adsorbate-free monoclinic HfO$_{2}$(001) surface, ordered monolayer of the phosphonic acid C11H26NO3P (R-PO(OH)2 → RPO3H* + H*, R = 11-aminoundecyl, H* on a surface anion), coverage 2.53 molecules nm⁻², 2 per surface cell; rev-vdW-DF2 (remark: not checked against measurements; the surface may rebuild to a lower form; protons moved, so the layer isn't quite the equation's product; includes a rearrangement of the surface); energy change per molecule on reaction of the gas with the uncoated surface (negative if energy is released) -4.60 eV; monolayer formation energy per unit area from the uncoated surface and the gas (negative if favourable) -11.6 eV/nm²
hydroxylated α-Al2O3(0001), with 15.3 bridging OH per nm², band of the O-H stretch of hydrogen-bonded OH bonded to two Al and Ru (one mode per cell) at the reacting site after the step Ru(chd)(CO)3 → Ru(chd)(CO)2* + CO (chd = 1,3-cyclohexadiene), 1.4 nm² cell; rev-vdW-DF2 (remark: not checked against measurements; the product may have lower forms); I$_{IR}$ per cell (E ⊥ surface) 18 km/mol
rocksalt-structured AlN with 6.25% of its cation sites taken by Mg and 2.08% by W, cell and ions relaxed to zero stress, single Al$_{44}$Mg$_{3}$WN$_{48}$ SQS cell; HSE06 on r2SCAN+rVV10 geometries (remark: this method missed its lab check); computed energy band gap (counting any defect levels) 2.32 eV
α-cristobalite SiO$_{2}$(101) with a single-silanol surface concentration of 4.9 × 10¹⁴ cm⁻², reaction O-Si(OEt)3* + H2 → O-SiH(OEt)2* + EtOH (co-reactant's ligand exchange; following O-H* + Si(OEt)4 → O-Si(OEt)3* + EtOH; the grafted Si is bonded to one O of the surface), periodic cell with a 1.63 nm² cross section; HSE06-D3(BJ)//r2SCAN+rVV10; computed band gap of the thin slab before the reaction step (surface states included) 7.08 eV; position of the slab's highest filled level on the vacuum scale prior to the reaction step -7.99 eV; lowest unoccupied eigenvalue of the slab prior to the step (E$_{vac}$ = 0) -0.90 eV; computed HOMO–LUMO gap of the thin slab at the TS (including surface states) 6.72 eV; computed final-state band gap E$_{g}$ of the thin slab (with surface states, without any gas-phase product) 7.50 eV; E$_{HOMO}$ − E$_{vac}$ of the slab after the reaction step with any gaseous product removed -8.26 eV
clean (100) facet of the cubic polymorph of TaN (distorted structure), C atom (bonded to H and 2 C; one of 2 alike) of intact adsorbed pyrrole, surface concentration Γ = 0.65 nm⁻²; r2SCAN+rVV10 (remark: the thin slab distorts; the surface is metastable, as it has a lower form); interatomic distance between bonded C and H atoms 1.08 Å; minimum C–C bond length 1.35 Å; length of the longest carbon–carbon bond 1.48 Å; perpendicular height above the outermost heavy atom of the adsorbate-free substrate 2.0 Å
SrTiO$_{3}$–SrZrO$_{3}$ perovskite superlattice with (001) orientation, repeated bilayer of 1 and 3 cation planes, free of stress, monoclinic space group Pc; r2SCAN+rVV10 (remark: not checked against measurements); ECN of Ti 4.8; maximum Ti displacement from the ideal position 0.22 Å; mean bond distance around Zr 2.088 Å; shortest bond distance involving zirconium 2.062 Å; ECN of Zr 6; maximum Zr displacement from the ideal position 0.10 Å
zinc-blende GaP (F-43m), Hg on Ga's site, charge 0, spin 1/2, about Cs symmetry, nucleus: P with 4 Ga at 2.36 to 2.37 Å, 3.76 Å from the atom with the most spin, mean of 2 alike; PBEsol on HSE06 geometries (remark: probably depends on the cell's size; sensitive to the k-mesh; the isotropic part lacks core polarization; in a test radical the isotropic part was over 25% off the all-electron value); ³¹P isotropic hyperfine interaction a$_{iso}$ 12.8 MHz; b(³¹P) (A∥ = a + 2b) 13.5 MHz
rutile SnO2 (P42/mnm), F on O's site next to In on Sn's site, charge +1, spin 1/2, about Cs symmetry, nucleus: Sn with 6 O at 2.01 to 2.18 Å, 2.18 Å from the atom with the most spin; DD-PBE0 on HSE06 geometries (remark: the isotropic part lacks core polarization); ¹¹⁹Sn isotropic hyperfine parameter 107 MHz; anisotropic part (A∥ − a)/2 of the ¹¹⁹Sn hyperfine interaction 5.54 MHz
Ru (ruthenium metal) (#194), randomly distributed Ni_Ru substitutional defects, 12.0 for every 100 atomic sites of the perfect crystal; DFT (PBEsol); Fermi-level DOS per atom 0.89 states/(eV atom)
the reaction IrCl3* → IrCl2* + Cl* on Ir(111) precovered with 21.3 B per nm², 1.03 nm² cell; harmonic transition-state theory on rev-vdW-DF2 (remark: this method missed its lab check on clean surfaces' barriers; the surface itself rearranges; it may split as it lands; the barrier may be too high, as the path starts above the reactants' lowest state; the saddle has no imaginary mode on a rigid slab; the search may have missed a lower arrangement of the layer; may be too fast, as any rise to the separated fragments isn't counted); log10 of the rate constant of the forward reaction in s⁻¹ at 200 °C 8.0; log10 of the rate constant of the forward reaction in s⁻¹ at 300 °C 8.7; log10 of the rate constant of the forward reaction in s⁻¹ at 400 °C 9.3
a-InGaZnO$_{4}$ model prepared by cooling at 3 K/ps, In atom (bonded to 5 O at 2.09 to 2.21 Å), quenched, defect-free, sample ID 6; HSE06 on r2SCAN geometries (remark: such values missed their lab check, which had only other elements; a learned potential made the glass); indium-115 quadrupolar coupling C_Q -258 MHz
thermal atomic layer deposition of ScSi on the Sc/Si-terminated ScSi(010) surface (axes c < a < b) using ScBr$_{3}$, followed by SiHCl$_{3}$ and then H$_{2}$, doses: 10 Pa for 2 s then 100 Pa for 10 s then 100 Pa for 10 s, with 5 s purges; a mean-field microkinetic model on RPBE//rev-vdW-DF2 (worse than guessing on published processes) (remark: this model missed its lab check; depends on steps whose barriers are unknown; the model has no silicide that is richer in Si; some by-products' volatility is assumed; saturation is unsure, as dense layers rebuild the surface); lower bound of the atomic layer deposition temperature window, scanned over 50–400 °C 350 °C; top of the ALD temperature window over a 50 to 400 °C sweep 400 °C
fluorinated m-ZrO$_{2}$($\bar{1}$11) with 18.0 F/nm², reaction Zr(C2H5)* + 3 F* → Zr vacancy + ZrF3(C2H5)(g) at a top Zr atom (originally bonded to 6 F; already out on the surface, 6.4 Å from its lattice site), rebuilt surface structure, A$_{cell}$ = 1.33 nm²; RPBE//r2SCAN+rVV10 (remark: not checked against measurements; includes a rearrangement of the surface; the surface has many rebuilt forms, and lower ones may exist; the surface is metastable, as it has a lower form); desorption energy of the volatile etch product -1.15 eV
excess argon atom in a-Ta$_{36}$Si$_{14}$N$_{50}$, in one cell, at the highest saddle of the easiest endless path, with nearby atoms N 2.44, N 2.45, Ta 2.48, Ta 2.55, Si 2.59, N 2.63, Si 2.67, N 2.74, N 2.76, Ta 2.95, Ta 3.01 Å away, without zero-point energy; DFT (r2SCAN) (remark: not checked against measurements; one hop may have a higher saddle; for H in metallic glasses such barriers are mostly above the measured ones; a learned potential made the glass); E$_{P}$ per atom, from Ar gas 7.79 eV; activation energy for diffusion 4.58 eV
bixbyite indium(III) oxide, defect pair of a Zn dopant on an In site and a Hf dopant on an In site (Zn$_{In}$–Hf$_{In}$), charge +1, spin 1/2, on the In site with 6 O at a mean 2.19 Å and the In site with 6 O at a mean 2.19 Å, about C1 symmetry, nucleus: Zn with 6 O at 2.06 to 2.31 Å, part of the defect, 2.08 Å from the atom with the most spin; r2SCAN on HSE06 geometries (remark: a lower, rearranged state exists; the isotropic part lacks core polarization); isotropic hyperfine coupling constant of ⁶⁷Zn -52.4 MHz; ⁶⁷Zn anisotropic hyperfine constant b (A∥ = a + 2b) -6.72 MHz
amorphous mixed oxide of indium, gallium and zinc in the atomic proportions 3:1:1, O vacancy holding one H (charge 0; with one electron trapped on metals); LAK on r2SCAN geometries (remark: not checked against measurements; a learned potential made the glass; such forms are almost never the stable ones; most sites may ionize in a larger cell; some sites aren't minima in HSE06; some sites have a separate and much higher structure than the next lower charge's); SD of the complete ESR hyperfine pattern from In, Ga and H (12-site average) 317.6 mT; SD of the complete ESR hyperfine pattern from In, Ga and H (minimum of 12 sites) 106.2 mT; highest root-mean-square width of the overall ESR hyperfine envelope from In, Ga and H nuclei among 12 sites 506.1 mT; site-to-site scatter (1σ, 12 sites) in the standard deviation of the entire EPR pattern arising from In, Ga and H hyperfine interactions 155.8 mT